1. AlIn2BSb4 (P1), In_{Al}× defect, 32-atom supercell: N12 DOS within ~0.4 eV of E_F 0.099 states/eV per atom
2. Pt2ScSi (Cmcm): r2SCAN meta-GGA DOS within ~0.4 eV of E_F 0.278 states/eV per atom, Hill shear modulus 79.11 GPa, Young's modulus E in the Hill approximation 208.2 GPa, ν_H 0.316, longitudinal sound velocity v_l (polycrystalline) 4.928 km/s, shear sound speed (polycrystalline) 2.555 km/s
3. Sn3TiS5Se3 (P1), V_{Sn}× defect (site 1 of 3), 24-atom supercell: r2SCAN-L (remark: doubtful: the average over energy may be far from the value at the Fermi level itself, and can even change the other way) DOS within ~0.4 eV of E_F 0.290 states/eV per atom
4. Pt9FeZr2 (P4/mmm): r2SCAN meta-GGA (remark: not the ground state) DOS within ~0.4 eV of E_F 0.480 states/eV per atom, spin polarization near the Fermi level -25.42 %, largest on-site spin moment 3.707 μ_B
5. SnAuZr6 (Pm-3), Ga_{Sn} defect, substituted fraction x = 1/4: DFT (PBEsol) DOS within ~0.4 eV of E_F 0.830 states/eV per atom
6. Al3Zn3Hf2 (Pmmm), Ni_{Zn} defect (next to 4 Al, 4 Hf and 4 Zn), substituted fraction x = 1/12: HSE06 hybrid DFT (remark: doubtful: the average over energy may be far from the value at the Fermi level itself, and can even change the other way) DOS within ~0.4 eV of E_F 0.243 states/eV per atom
7. Mo4Ge3Si5 (P4mm), V_{Si}× defect (site 2 of 5), 48-atom supercell: DFT (PBEsol) DOS within ~0.4 eV of E_F 0.285 states/eV per atom
8. Zr4As3 (I-43d), neutral Zr interstitial, 28-atom cell: HSE06 hybrid DFT DOS within ~0.4 eV of E_F 0.426 states/eV per atom